First-principles data

We ran BEEF-vdW on Ag11O18Sc (P1) and found that its theoretical largest Eg near the Fermi energy is 0.465 eV and its theoretical HOMO-LUMO gap is 0.465 eV.